According to r2SCAN, monoclinic LuCuW2O8 [P2/c] has a field gradient Vzz (Lu) of 13.1 ×10²¹ V/m², a field gradient's asymmetry (Lu) of 0.75, a quadrupole coupling size (Lu) of 1103 MHz, a highest NQR line (Lu) of 222 MHz, a field gradient Vzz (Cu) of 1.96 ×10²¹ V/m² and a field gradient's asymmetry (Cu) of 0.71.

According to r2SCAN+U, triclinic Sr3LaFe2Ta2O12 [P1] has a field gradient Vzz (La) of -10.3 ×10²¹ V/m², a field gradient's asymmetry (La) of 0.73, a quadrupole coupling size (La) of 51.4 MHz and a highest NQR line (La) of 10.4 MHz.

At the r2SCAN+rVV10 level, tetragonal Ag2Se [P4/nmm] shows a field gradient Vzz (Ag) of -14.6 ×10²¹ V/m², a field gradient's asymmetry (Ag) of 0.04, a field gradient Vzz (Se) of 3.72 ×10²¹ V/m² and a field gradient's asymmetry (Se) of 0.00.

At the r2SCAN level, Sr2Pd4Ga3Bi [P-4m2] shows a field gradient Vzz (Sr) of -1.65 ×10²¹ V/m², a field gradient's asymmetry (Sr) of 0.79, a quadrupole coupling size (Sr) of 12.2 MHz, a highest NQR line (Sr) of 1.92 MHz, a field gradient Vzz (Bi) of -36.8 ×10²¹ V/m² and a field gradient's asymmetry (Bi) of 0.00.

According to r2SCAN, monoclinic Ba2Bi2O5 [P21/c] has a field gradient Vzz (Ba) of -12.7 ×10²¹ V/m², a field gradient's asymmetry (Ba) of 0.80, a quadrupole coupling size (Ba) of 72.6 MHz, a highest NQR line (Ba) of 40.0 MHz, a field gradient Vzz (Bi) of -64.1 ×10²¹ V/m² and a field gradient's asymmetry (Bi) of 0.58.

According to r2SCAN, Zr2CBi [R-3m] has a field gradient Vzz (Zr) of 3.42 ×10²¹ V/m², a field gradient's asymmetry (Zr) of 0.00, a quadrupole coupling size (Zr) of 14.5 MHz, a highest NQR line (Zr) of 4.36 MHz, a field gradient Vzz (C) of 0.17 ×10²¹ V/m² and a field gradient's asymmetry (C) of 0.00.

According to r2SCAN, triclinic TaNb3Mo [P-1] has a field gradient Vzz (Ta) of 1.92 ×10²¹ V/m², a field gradient's asymmetry (Ta) of 0.91, a quadrupole coupling size (Ta) of 147 MHz and a highest NQR line (Ta) of 28.6 MHz.

At the r2SCAN level, Hf2ZrSnN [Cmcm] shows a field gradient Vzz (Hf) of 11.2 ×10²¹ V/m², a field gradient's asymmetry (Hf) of 0.26, a quadrupole coupling size (Hf) of 909 MHz, a highest NQR line (Hf) of 193 MHz, a field gradient Vzz (Zr) of 13.2 ×10²¹ V/m² and a field gradient's asymmetry (Zr) of 0.02.